MoSn<sub>2</sub> (I4/mcm, No. 140) by r²SCAN => magnetization M 0.00 Bohr magnetons per atom
ordered Na<sub>0.5</sub>Li<sub>0.5</sub>TaO<sub>3</sub> (P-31m, No. 162) by r²SCAN => average volume per atom 13.0 Å3/atom
AlF<sub>4</sub>Li (Cccm, No. 66) by DD-r²SCANH => excess of the smallest direct bandgap over the fundamental bandgap at the DD-r2SCANH level 0.00 eV
Li<sub>4</sub>O<sub>4</sub>Si (P-42<sub>1</sub>c, No. 114) by r²SCAN => average volume per atom 9.2 Å3/atom
CrNNaO (I2<sub>1</sub>2<sub>1</sub>2<sub>1</sub>, No. 24) by r²SCAN+rVV10 => maximum magnetic moment on an individual atom 1.66 Bohr magnetons, spontaneous magnetization 0.45 T, magnitude of the spin polarization at the Fermi level 100 %, energy advantage of parallel spin alignment over the best alternative arrangement 10 meV per magnetic atom
ordered Sn<sub>0.5</sub>Ge<sub>0.5</sub>I<sub>2</sub>F<sub>2</sub> (Cmmm, No. 65) by HSE06 => calculated min. direct gap 0.93 eV
Bi<sub>2</sub>Br<sub>9</sub>Rb<sub>3</sub> (P321, No. 150) by r²SCAN+rVV10 => average volume per atom 37.1 Å3/atom
K2PtTe2 (Immm) by HSE06 => calculated band gap 1.51 eV